Calculated properties

CuPS (Pnma); PBEsol; N(E) within ~0.4 eV of EF: 0.124 states/eV per atom
CaLuS₂ (R3̄m); PET-OMat-S (machine-learned potential); enthalpy of formation: -2.01 eV per atom
NiCuSn₄ (P4/mmm), +3.6% shear, axes [110] and [001]; PBEsol (remark: without LO-TO splitting); highest Γ-point phonon frequency: 177 1/cm
TiAgZn (P6̄m2), in the unit cell of HfAgZn; PBEsol; lowest ω_opt(Γ) (< 0 if imaginary): 63.23 1/cm